orthorhombic bismuth aluminum sulfide (BiAlS$_3$) [#40] | HSE06+D3 | ΔE$_f$: -0.8 eV/atom
A-La$_2$O$_3$, (01$\bar{1}$1) surface plane | band alignment (HSE06, as a correction to r²SCAN) | barrier height for electron injection from GaN (HSE06): 2.56 eV | HSE06 valence band offset (hole barrier) from GaN: -0.48 eV | HSE06 limiting barrier height from GaN at the most stable surface: -0.48 eV